- Si(100)-(2×1), with one H on each dimer atom, then modified (H replaced by Br: 1.7 per nm²), recoil ejection of SiBr from the surface, kick along the outward normal to the group SiBr as a whole, which has 3 Si-Si bonds to the surface and whose Si lies 2.08 Å below the highest atom, 1.18 nm² cell at 0 K: r2SCAN mean length of the Si-Si bonds anchoring it to the surface, before the kick 2.37 Å, Si-Br bond length within the group before the kick 2.25 Å, total QTAIM charge of the group prior to recoil -0.20 e